Simulation summary

Compound, Theory, C-N distance in the transition state (breaking bond) [Å], Magnitude of the transition state's imaginary frequency (rigid slab) [cm-1], Net Bader charge on the adsorbate in the transition state [e], Zero-point correction to the forward barrier [eV]
HCN* dissociation to CH* + N* on the CoSi2(110) surface exposing both Co and Si, rev-vdW-DF2, 2.18, 248, -2.61, -0.06
scission of surface-bound CH3NCCH2 into surface-bound CH3N and CH2C on the Al/Ni termination of NiAl(110), rev-vdW-DF2, 1.86, 459, -1.91, -0.08
scission of surface-bound CH2NH2 into surface-bound CH2 and NH2 on the Al/Co termination of CoAl(110), rev-vdW-DF2, 2.19, 291, -1.01, -0.14
breakdown of CH2NH2 already adsorbed on iridium (111) into CH2* and NH2*, rev-vdW-DF2, 2.01, 442, -0.15, -0.16
the reaction CCN* → C2* + N* on Si-terminated MnP-type RhSi(011) (axes b < a < c), rev-vdW-DF2, 2.05, 327, -2.18, -0.06